Calculated properties

Within r2SCAN, an O atom (bonded to 1 Ga and 2 Zn; 2.89 Å from the defect) (the higher in shift of 2 such) at interstitial H (charge -1; as H on metal; nearest metals Zn at 1.6 Å, Ga at 2.2 Å, Ga at 2.6 Å, Ga at 3.0 Å and Zn at 3.1 Å) in amorphous In-Ga-Zn oxide (In:Ga:Zn = 1:1:4) (remark: not checked against measurements; a learned potential made the glass; usually not the lowest form at this charge; includes a lasting rearrangement of the glass; without the cell's charged background, about 0.2 eV higher per unit of positive charge; with the core hole its sign may differ) is found to have an initial-state O 1s binding-energy shift (relative to its element's mean in the defect-free film) of 0.02 eV and an initial-state O 1s binding-energy shift (relative to the same atom without the defect) of -0.09 eV.
Within r2SCAN on r2SCAN+rVV10 geometries, a surface F atom (bonded to Si, and to Zr of the adsorbate; level with the adsorbate-free surface's top heavy atom) beside intact adsorbed ZrCl4 on (0001)-oriented β-Si₃N₄ with 6.0 F per nm² and 6.0 NH per nm² (θ = 0.67 nm⁻²) is found to have a Bader charge of F (ground state) of -0.88 e and a Bader charge of F (with the core hole, counting its charge) of -0.08 e.
Within HSE06 (partly with r2SCAN force constants) + T-matrix, La on In's site in bixbyite In2O3 (space group Ia-3) (C2-symmetric In site, charge +2) (remark: not checked against measurements; the defect's scattering is probably a little low; a charged defect's resonance can depend on the cell's size) is found to have a lowest resonant phonon-scattering frequency (sharp or broad, from the scattering phase shifts) of 1.9 THz.
Rh on Si's site in Si2CN4 (space group Aea2) was studied in r2SCAN, where its Bader charge of the Rh atom (defect charge +2) equals 1.40 e, its Bader charge of the Rh atom (defect charge +1) equals 1.35 e, its Bader charge of the Rh atom (defect charge 0) equals 1.26 e, its Bader charge of the Rh atom (defect charge -1) equals 1.11 e, its Bader charge of the Rh atom (defect charge -3) equals 0.61 e and its Bader charge of the Rh atom (defect charge -4) equals 0.57 e.